Computed values

trigonal rubidium aluminium molybdate (P3̄m1) by DFT (r2SCAN) => electronic permittivity behind the polarons 2.87
gahnite (zinc aluminate) by DFT (r2SCAN) => electronic permittivity behind the polarons 3.22, static permittivity behind the polarons 8.6, mean energy of the longitudinal polar phonons 93 meV